Calculations on AlV7Ti4 in P-3m1 with r²SCAN yield a magnetization M of 0.03 μB/atom.
Calculations on CrTiSi2 in Pmn2_1 with r²SCAN yield a magnetization M of 0.50 μB/atom.
With r²SCAN, we obtain for Ag3ScO3 in P-3m1 a magnetization M of 0.00 μB/atom.
With r²SCAN+U, we obtain for WCoYNaO6 in P2_1 a magnetization M of 0.00 μB/atom.
With r²SCAN+U+rVV10, we obtain for Fe18O27·2H2O in C2 a magnetization M of 0.00 μB/atom.
With r²SCAN, we obtain for GaCr2Ge in P4/nmm (remark: the magnetic order is undecided) a magnetization M of 0.67 μB/atom.
With r²SCAN, we obtain for SnBiBa3O4 in P4/nmm a magnetization M of 0.00 μB/atom.
Calculations on V3Sc2Sb4 in P6_3/mmc with r²SCAN+rVV10 (remark: the magnetic order is undecided) yield a magnetization M of 0.05 μB/atom.
With r²SCAN, we obtain for RuMoHf in Pmma a magnetization M of 0.00 μB/atom.
Calculations on antiperovskite AlLu3C in Pm-3m with r²SCAN yield a magnetization M of 0.00 μB/atom.
With r²SCAN, we obtain for CoGe7 in R-3m a magnetization M of 0.00 μB/atom.
Calculations on FeThSi in I4_1md with r²SCAN yield a magnetization M of 0.00 μB/atom.
With r²SCAN, we obtain for NaRu2O4F2 in P42/mnm a magnetization M of 0.00 μB/atom.
With r²SCAN+rVV10, we obtain for LaNi2Au3Sb4 in Pm a magnetization M of 0.00 μB/atom.
With r²SCAN+rVV10, we obtain for dimagnesium silicate (Mg2SiO4) in Fd-3m a magnetization M of 0.00 μB/atom.
Calculations on layered perovskite MoSr2O4 with r²SCAN yield a magnetization M of 0.00 μB/atom.
With r²SCAN, we obtain for V4Ti8ZnLi4N17 in I4/m a magnetization M of 0.00 μB/atom.
With r²SCAN, we obtain for Pd3H2 in Immm a magnetization M of 0.00 μB/atom.
Calculations on Ru2TaIn in Fm-3m with r²SCAN yield a magnetization M of 0.00 μB/atom.
With r²SCAN, we obtain for MoV2Sr3Ge3 in Pmm2 a magnetization M of 0.01 μB/atom.
With r²SCAN+rVV10, we obtain for Ga2GeTe4 in C2 a magnetization M of 0.00 μB/atom.
With r²SCAN0, we obtain for BeLi2Cl4 in Pmn2_1 a magnetization M of 0.00 μB/atom.
With r²SCAN+rVV10, we obtain for Ac3MgAgAs4 in R3m a magnetization M of 0.00 μB/atom.
Calculations on Mg3BaO4 in Cm with r²SCAN yield a magnetization M of 0.00 μB/atom.